Calculated properties

We ran HISS on a neutral missing Zr atom in a sheet of ZrSHBr (48-atom cell) (remark: doubtful) and found that its EA is 4.7 eV.

When P replacing Zn in cubic ZnTe (F4̄3m, No. 216) (1 in 16) is calculated with SevenNet-l3i5 (machine-learned potential) (remark: doubtful: the cell's symmetry or starting geometry may have kept it from a lower structure), the substitution energy E_sub is 1.8 eV.